Calculated properties

r2SCAN meta-GGA gives TiAg4Zn5 [P4/mmm, tetragonal] a nearest neighbours (Ag–Zn) of 2.75 Å and a nearest neighbours (Ti–Zn) of 2.78 Å.

r2SCAN+rVV10 predicts that Cs2PuBr2Cl4 [I4/mmm, tetragonal] has an electron density of states mass of 16 m_e, an effective density of conduction states at 300 K of 1.6e+21 per cm³, a distance to the next conduction band of its spin of 0.00 eV, a hole density of states mass of 25 m_e, an effective density of valence states at 300 K of 3.2e+21 per cm³ and a distance to the next valence band of its spin of 0.45 eV.

r2SCAN+U gives Ni3Ti3Te2O16 [Cm, monoclinic] an elastic constant (C44) of 44.6 GPa, an elastic constant (C55) of 53.9 GPa, an elastic constant (C66) of 64.4 GPa, an elastic constant (C15) of 15.8 GPa, an elastic constant (C25) of 7.4 GPa and an elastic constant (C35) of 14.8 GPa.

r2SCAN meta-GGA gives La4PdSn3 [Pmm2, orthorhombic] a magnetisation of 0.004 T and a spin polarisation at Fermi level of 5 %.

r2SCAN+U gives RbCoCr2O8 [P-1, triclinic] an electrons per atom (filled shells, O 2p) of 4.7 and a band centre from the valence band top (filled shells, O 2p) of -2.60 eV.

r2SCAN meta-GGA predicts that Mn6RhPt [P4/mmm, tetragonal] has a states at the Fermi level per eV per atom of its element (Mn 3d) of 0.34, a states at the Fermi level per eV per atom of its element (Rh 4d) of 0.15 and a states at the Fermi level per eV per atom of its element (Pt 5d) of 0.085.

r2SCAN+rVV10 predicts that BeInCl3 [C2/m, monoclinic] has an energy of formation of -1.44 eV per atom.

r2SCAN shifted to the HSE06 gap predicts that Be2AmSi2O7 [Pmn21, orthorhombic] has a refractive index at long wavelengths of 1.77, an electronic permittivity of 3.12, a refractive index at 589 nm of 1.80, a birefringence at long wavelengths of 0.016, a birefringence at 589 nm of 0.019 and an onset of direct absorption at 1 per μm of 4.11 eV.

r2SCAN meta-GGA predicts that V2NiRh3 [Cmmm, orthorhombic] has an interband ε2 (3 eV) of 25 and an interband ε2 (5 eV) of 7.5.

r2SCAN meta-GGA predicts that SrIrPdGaSn [P4/nmm, tetragonal] has a mean Bader charge (Sr) of 1.42 e, a mean Bader charge (Ir) of -1.02 e, a mean Bader charge (Pd) of -0.99 e, a mean Bader charge (Ga) of 0.37 e and a mean Bader charge (Sn) of 0.21 e.

r2SCAN meta-GGA gives Pr2(C2O4)(HPO3)2·4H2O [P-1, triclinic] an electrons per atom (filled shells, P 3p) of 1.4, a band centre from the valence band top (filled shells, P 3p) of -4.95 eV, an electrons per atom (filled shells, O 2p) of 4.9 and a band centre from the valence band top (filled shells, O 2p) of -2.72 eV.

r2SCAN meta-GGA predicts that Nd2Ni5B4 [C2/m, monoclinic] has an interband ε2 (0.5 eV) of 45, an interband ε2 (0.75 eV) of 39, an interband ε2 (1 eV) of 32, an interband ε2 (1.25 eV) of 31, an interband ε2 (1.5 eV) of 25 and an interband ε2 (2 eV) of 16.

r2SCAN meta-GGA predicts that PbGd2Si2S8 [Cc, monoclinic] has a nearest neighbours (Si–S) of 2.11 Å, a nearest neighbours (Gd–S) of 2.73 Å and a nearest neighbours (Pb–S) of 2.83 Å.

r2SCAN+U+rVV10 gives KNaFe2I8 [C2/m] an energy above hull of 85 meV/atom, a density of 3.89 g/cm³ and a formation energy with spin-orbit coupling of -0.654 eV/atom.

r2SCAN meta-GGA predicts that K2Cd(SeO3)2 [R-3m, rhombohedral] has an electrons per atom (filled shells, K 3p) of 6.0, a band centre from the valence band top (filled shells, K 3p) of -11.74 eV, an electrons per atom (filled shells, Cd 4d) of 9.9, a band centre from the valence band top (filled shells, Cd 4d) of -6.20 eV, an electrons per atom (filled shells, Se 4p) of 2.2 and a band centre from the valence band top (filled shells, Se 4p) of -4.54 eV.

r2SCAN meta-GGA predicts that PdZnIn [I4/mmm, tetragonal] has a unscreened plasma energy of free electrons of 7.10 eV, a lowest plasmon of 12.34 eV, a plasmonic quality −ε1/ε2 at 633 nm of 1.4, a sunlight absorbed by an opaque piece of 28 %, a daylight through a 10 nm film of 43 % and a width of hyperbolic range of 0.00 eV.